[PBE0@PBE] rhombohedral perovskite AlBiO₃, -1% biaxial strain in the (0001) plane: computed smallest direct gap = 4.973 eV
[PBE0@PBE] GeSb₂S₄, 2D sheet: computed smallest direct gap = 1.423 eV
[LDA] cubic antiperovskite Ca₃NP: computed smallest direct gap = 0.634 eV
[GGA-PBE] VTaCaO₆ in F-43m, no. 216: computed smallest direct gap = 0.668 eV
[WC] cubic CsGeI₃: computed smallest direct gap = 0.496 eV [measured: CsGeI3 (R3m): band gap 1.6 eV]
[GW (G₀W₀@PBE)] ordered Hf₀.₅Zr₀.₅S₂ in P2/m, no. 10, -2% biaxial strain in the (100) plane: computed smallest direct gap = 1.654 eV
[GW (G₀W₀@PBE)] rutile-type MgF₂, +1.6% uniaxial strain along [110], other dimensions held: computed smallest direct gap = 11.01 eV [measured: unstrained MgF2 (P42/mnm): optical gap 11.8 eV (single crystal)]
[HSE06@PBE] ZrSiC₂ in P3m1, no. 156: computed smallest direct gap = 1.407 eV
[HSE06@PBE] TlNaSb₂Se₄ in C2/m, no. 12, -1% uniaxial strain along [001] (remark: doubtful): computed smallest direct gap = 0.965 eV
[HSE03] ordered Hf₀.₅Zr₀.₅O₂ in Pc, no. 7: computed smallest direct gap = 5.188 eV
[WC] 14H-SiC in P3m1, -3.6% biaxial strain in the (0001) plane: computed smallest direct gap = 2.732 eV [measured: unstrained SiC (3C, F-43m): smallest direct gap 6.0 eV (298 K)]
[HSE06@PBE] NbBiLi₂O₆ in R-3, no. 148: computed smallest direct gap = 3.278 eV
[GW (G₀W₀@PBE)] zincblende ZnS: computed smallest direct gap = 3.361 eV [measured: band gap 3.54 eV (β, 300 K)]
[r²SCAN] SnZrSrBaO₆ in Pmmm, no. 47: computed smallest direct gap = 4.435 eV
[PBE0] Al4PSbAs2 in I-4, +1.6% biaxial strain in the (001) plane: computed smallest direct gap = 2.321 eV
[rSCAN] Ge2Si3 in Cm, -3% biaxial strain in the (010) plane (remark: doubtful: the gap is so narrow that the bands may be crossed or inverted): computed smallest direct gap = 0.855 eV